First-principles data

With EAM (force field), we obtain for WMo2 (C2/m) an average volume per atom of 16 Å3/atom.
With PET-OMAD-S (machine-learned potential), we obtain for orthorhombic ordered CdS$_{0.5}$Te$_{0.5}$ (Pmn2$_{1}$) a bulk modulus K of 48 GPa.
With DFT (PBEsol), we obtain for monoclinic Sn$_{2}$GeSi$_{11}$C$_{2}$ (Cm) a density of states N(E) averaged over approximately E$_{F}$ ± 0.4 eV of 0.201 states/eV per atom and an excess enthalpy over a mechanical mixture of Cm Ge$_{3}$Si$_{11}$C$_{2}$ and Cm Sn$_{3}$Si$_{11}$C$_{2}$ of 30.36 meV atom⁻¹.
Calculations on a Re-on-Mo substitution in tetragonal MoGeSi (I4mm) (1 in 9) with DFT (PBEsol) yield a density of states N(E) averaged over approximately E$_{F}$ ± 0.4 eV of 0.191 states/eV per atom.
Calculations on the neutral Cd self-interstitial in monoclinic Mg$_{2}$CdZn$_{2}$O$_{5}$ (Cm) (30-atom cell, from the pure elements) with DFT (PBEsol) (remark: doubtful: it relaxed to a cell whose proportions differ from the given one's by over 8%) yield an E$_{form}$ of 2.5 eV.
With DFT-LDA, we obtain for the (11$\bar{2}$0) facet of trigonal LaYO$_{3}$ (P3m1) (5.7 Å film) an E$_{surf}$ of 1.5 J/m^2.
Calculations on the (11$\bar{2}$0) facet of trigonal ordered ZnSe$_{0.5}$Te$_{0.5}$ (P3m1) (4.2 Å film) with DFT (PBE) yield an E$_{surf}$ of 0.2 J/m^2.
With r²SCAN+D3(BJ), we obtain for a Nb-on-Hf substitution (site 3 of 4) in trigonal Hf$_{4}$S$_{2}$Se$_{3}$Te$_{3}$ (P3m1) (1 in 12) a substitution energy E$_{sub}$ of 1.9 eV.
With WC, we obtain for LaB12 (Fm-3m) a density of states N(E) averaged over approximately E$_{F}$ ± 0.4 eV of 0.087 states/eV per atom.
With DFT (PBE), we obtain for the (010) facet of monoclinic SnSi$_{2}$CGe$_{2}$ (Cm) (5.5 Å film) a nearest-neighbor distance averaged over all atoms of 2.102 Å, a slab thickness between the outermost nuclei of 4.761 Å and a shortest interatomic distance d$_{min}$ of 1.790 Å.
With DFT-LDA, we obtain for orthorhombic NbWSe$_{4}$ (Pmmn) a density of states N(E) averaged over approximately E$_{F}$ ± 0.4 eV of 0.461 states/eV per atom.
With rSCAN, we obtain for monoclinic As$_{3}$P (Cm) (remark: doubtful: it includes the strain energy of another functional's geometry) an alloy formation energy referenced to the Cmce phases of phosphorus and arsenic of 27.63 meV atom⁻¹.
With DFT (PBEsol), we obtain for the (010) surface of Ag2CuAl2 (Immm) (7.8 Å film) a density of states N(E) averaged over approximately E$_{F}$ ± 0.2 eV of 0.392 states/eV per atom.
With HSE06@PBE, we obtain for an In-on-Ga substitution (site 3 of 5) in trigonal Ga$_{5}$AlAs$_{6}$ (P3m1) (1 in 20) a calculated maximum gap around the Fermi energy of 1.200 eV and a calculated energy gap between occupied and unoccupied states of 1.200 eV.
Calculations on Ni substituting for Pt (next to 2 Li and 10 Pt) in LiPt7 (Fm-3m) (1 in 28) with DFT (PBE) yield a substitution energy E$_{sub}$ of 0.2 eV.
Calculations on the (11$\bar{2}$0) facet of trigonal Cu$_{2}$GaInO$_{4}$ (P$\bar{3}$m1) (6.3 Å film) with DFT (PBEsol) yield an ionisation energy of 4.9 eV.